Simulation summary

At the RPBE ΔSCF on r²SCAN+rVV10 geometries level, a surface Cu atom (bonded to 9 Cu, and to S of the adsorbate; 0.1 Å above the adsorbate-free surface's top heavy atom; one of 2 alike) beside the adsorbed product of the step EtSH → SEt* + H* (EtSH dissociates at a bond to H) on pristine Cu(111) (adsorbate coverage of 1.14 per nm²) (remark: its lab check passed, but had no case like this; the product may have lower forms) shows a Cu 2p3/2 core-electron binding energy (CEBE) from E_F on a scale anchored to one measured line of 932.74 eV and a copper 2p3/2 core-electron binding energy shift (ΔCEBE) from the same level in the substrate of -0.07 eV.